Simulation summary

Bi on Al's site in alpha-Al2O3 (R-3c) (charge -2, atom: Al with 6 O at 1.89 to 2.18 Å, 2.8 Å from the defect) was studied in r2SCAN ΔSCF (remark: such values missed their lab check, which had only other elements; less sure, as charge may have moved towards the hole), where its core-level Al 2p binding-energy shift (relative to the perfect crystal) equals -1.07 eV and its final-state (screening) part of the Al 2p shift (relative to the perfect crystal) equals -0.61 eV.